First-principles data

Au2Nb (#191), external pressure of 8 GPa | PBEsol (remark: without LO-TO splitting) | top optical phonon 191 cm⁻¹